Computed values

At the HSE06@PBE level, LaMg4NaP4 in P2/m shows a computed band-gap energy of 1.63 eV. According to PBEsol, alpha-B6O (-0.8% uniaxial strain parallel to [1-100]) has a computed band-gap energy of 1.83 eV.